First-principles data

formula, symmetry, case, functional, result
Zr3Sb4 (zirconium antimonide), I4/mmm, -, r2SCAN, energy of formation -0.63 eV/atom
Cs2PbF6 (cesium lead fluoride), P-3m1, "neutral cesium vacancy (VCs), 27-atom cell", PBEsol, net spin moment of the cell 1 μB; largest spin moment on one atom 0.078 μB